1. NiSnU in F-43m, no. 216: DFT (PBE) net moment 0.7 μB per atom
2. Fe2RhSi in P42/mmc, no. 131: r2SCAN meta-GGA net moment 1.4 μB per atom
3. CaThN2 in I41/amd: r2SCAN+rVV10 net moment 0.0 μB per atom
4. Co2O4Zn in I-4, no. 82: r2SCAN+U net moment 0.0 μB per atom
5. Cu4FeLiO8 in F-43m, no. 216: r2SCAN meta-GGA net moment 0.2 μB per atom
6. Al3Mn2Th in P6/mmm, no. 191: r2SCAN meta-GGA net moment 1.1 μB per atom
7. CuSnZr in F-43m, no. 216: DFT (PBE) net moment 0.0 μB per atom
8. Gd2RhAl3 in P63/mmc: DFT (PBE) net moment 2.4 μB per atom